Crystal, Space group, System, Theory, Remark, Result
TbB2C2, "P4/mbm, No. 127", -, DFT (r2SCAN), -, bulk modulus 189 GPa
GdYBiSc3O6(O2)3, P1, -, DFT (r2SCAN), the magnetic order is undecided, net magnetization 0.39 Bohr magnetons per atom
Hg2InBi5, "Cm, No. 8", -, r²SCAN+rVV10, -, formation energy 0.10 eV/atom
CuGaSi2O6, "C2/c, No. 15", (0 1 0) facet, DFT (r2SCAN), -, surface formation energy 1.23 J m-2
CaIr2P2, "P3_221, No. 154", -, r²SCANh, -, formation energy -1.09 eV/atom
Fe4NiGa, "C2/m, No. 12", -, DFT (r2SCAN), -, net magnetization 1.83 Bohr magnetons per atom
Ba2Sr2GeTe2, "Fdd2, No. 43", -, r²SCAN+rVV10, -, formation energy -1.43 eV/atom
Ag2Nb2MoO8F2, "Aem2, No. 39", -, r²SCAN+rVV10, -, shear modulus 32 GPa; Young's modulus 83 GPa